Simulation summary

Cu₃Pt₂Ag₃ in C2/m by BEEF-vdW => average DOS within approximately ±0.4 eV of the Fermi level 0.357 states/eV per atom, Pt₅Cu₃–Ag₅Cu₃ mixing energy (R-3m endmembers as reference) 15.52 meV per atom